compound, space group, method, remark, formation energy [eV/atom]
GaInAl2O6, "P-6m2, No. 187", r2SCAN, doubtful: it includes the strain energy of another functional's geometry, -2.3
As5P3O12, "P1, No. 1", PBEsol+D3, doubtful: it includes the strain energy of another functional's geometry, -1.4
WCdCu2O4, "I4mm, No. 107", MS2, doubtful: it includes the strain energy of another functional's geometry, -0.8
Mo3Eu2Si4, "P2_1/c, No. 14", PBE+U, -, -0.3